{"formula": "organosilicate glass (SiCOH) with two methyl groups to three Si (modelled as Si27C18O45H54)", "case": "reaction Si-O + HCl → Si-Cl + H-O of one molecule with one Si-O bond, at one 1.64 Å bond picked for a low product, with the attacked Si bonded to 3 O and 1 C, and the leaving O to 2 Si at an angle of 140° to the bond, with the molecule beside it, before it reacts", "xc": "r2SCAN+rVV10", "remark": "the glass is a bond-switching model", "separation between the Si under attack and the departing O [Å]": 1.63, "Si–Cl distance (attacked atom to the molecule's Cl) [Å]": 3.91, "distance d(Cl–H) between the molecule's Cl and the H being transferred [Å]": 1.30, "distance between the leaving O and the transferred H [Å]": 4.41}
{"formula": "wurtzite GaN", "sg": "P63mc", "case": "As on N's site next to a vacancy of N, charge 0, spin 1/2, about Cs symmetry, nucleus: N with 4 Ga at 1.92 to 1.97 Å, 4.7 Å from the atom with the most spin", "xc": "hybrid DFT (HSE06)", "¹⁴N isotropic hyperfine coupling constant [MHz]": 29.9, "¹⁴N anisotropic hyperfine constant b (A∥ = a + 2b) [MHz]": 3.80, "quadrupolar coupling constant C_Q for nitrogen-14 [MHz]": -0.15, "asymmetry of the EFG tensor": 0.64, "N↑ − N↓ in the atom's Voronoi cell [electrons]": 0.080, "l = 0 projected spin population in the atom's PAW sphere [electrons]": 0.010}
{"formula": "bare tetragonal SrTiO3(001), TiO2-ended", "case": "surface Sr atom (bonded to 12 O; 1.8 Å below the surface's top heavy atom; one of 8 alike)", "xc": "r2SCAN+rVV10", "remark": "the real surface's full reconstruction is left out", "minimum Sr–O bond length [Å]": 2.63, "largest bond length d(Sr–O) [Å]": 2.96}
{"formula": "gaseous AlMe(NMe2)2", "case": "name: bis(dimethylamido)(methyl)aluminium", "xc": "ωB97M-V//ωB97X-D3(BJ)", "first vertical ionization energy [eV]": 7.88}
{"formula": "MnP-type NiSi(010) carrying a lone O adsorbate in every surface cell", "case": "simulation cell covering 114 Å² of surface", "xc": "DFT (r2SCAN)", "remark": "not checked against measurements", "share of surface-reflected electrons that conserve k∥": 0.58, "share of reflected electrons that change band": 0.47}
{"formula": "reaction Ir(CH2CHCHCH2)(Cp)* + O* → Ir(CH2CHCHCH2)* + cyclo[CH(O)CHCHCHCH]* on Ir(211)", "xc": "r2SCAN+rVV10//rev-vdW-DF2", "remark": "this method puts whole depositions too far uphill", "reaction energy at infinite separation of the adsorbed species [eV]": -0.99}
{"formula": "transition state for diffusion of P into the Al-terminated γ-TiAl(110) surface", "case": "indices of the four-atom cell, 1.5 P atoms/nm², between its most stable site up to 2.15 Å deep and that 2.15 to 5 Å deep", "xc": "rev-vdW-DF2", "remark": "a whole plane shifted sideways, so it may depend on the slab's size", "ν_⊥(P) (lower of two modes perpendicular to the path, fixed host) [cm⁻¹]": 267, "upper transverse-mode frequency of phosphorus in the rigid-lattice approximation [cm⁻¹]": 526}
{"formula": "Ti atom adsorbed on Si-terminated C49-TiSi2(010)", "case": "bulk-truncated surface, most stable termination", "xc": "DFT (r2SCAN)", "remark": "not checked against measurements; its lowest form is Si vacancy plus Ti on Si's site plus 2 × Si adatom; a lower path may exist; this ideal face wouldn't be stable in equilibrium", "effective attempt frequency ν* (Vineyard) for migration across [100] [THz]": 40, "magnitude of the imaginary frequency at the saddle point, across [100] [THz]": 2.1}